## BeSiN2 [R32], (13-41) surface
DFT (r2SCAN) results
remark: may be polar
surface formation energy: 1.83 J/m²

## tetragonal Pd2PtCuHg2 [P4mm], (111) face
DFT (r2SCAN) results
surface formation energy: 1.18 J/m²

## tetragonal CrV2O7 [I-4m2], (001) face
DFT (r2SCAN) results
surface formation energy: 0.13 J/m²

## cubic Mn2P [Fm-3m], (331) face
DFT (r2SCAN) results
surface formation energy: 1.32 J/m²

## triclinic NaFe4N4 [P1], (011) face
DFT (r2SCAN) results
surface formation energy: 1.11 J/m²

## hexagonal Be7B2C3 [P6_3mc], (10-11) face
DFT (r2SCAN) results
remark: may be polar
surface formation energy: 1.88 J/m²

## tetragonal Mn2PdGa8 [P4/mmm], (210) face
DFT (r2SCAN) results
surface formation energy: 1.08 J/m²

## orthorhombic CoNi4Cu [Pmmm], (010) face
DFT (r2SCAN) results
surface formation energy: 2.18 J/m²

## triclinic Be2Nb2O7 [P-1], (01-1) face
DFT-PBEsol results
surface formation energy: 0.89 J/m²

## cubic ZrRuSb [F-43m], (111) face
DFT (r2SCAN) results
surface formation energy: 1.43 J/m²

## orthorhombic NaCoMn2S4 [Pmn2_1], (100) face
DFT (r2SCAN) results
surface formation energy: 0.48 J/m²

## monoclinic Bi2Mg8Te5 [C2], (20-1) face
r²SCAN+rVV10 results
surface formation energy: 0.53 J/m²

## cubic Nb6VGe [Pm-3], (111) face
DFT (r2SCAN) results
surface formation energy: 2.31 J/m²

## TiCo2Be [Fm-3m], (100) surface, no spin
DFT (r2SCAN) results
surface formation energy: 3.24 J/m²

## Sc3Co3GaGe2 [P-62m], (11-21) surface
DFT (r2SCAN) results
surface formation energy: 1.70 J/m²

## Li3In3Sn5 [P63mc], (11-20) surface
r²SCAN+rVV10 results
surface formation energy: 0.63 J/m²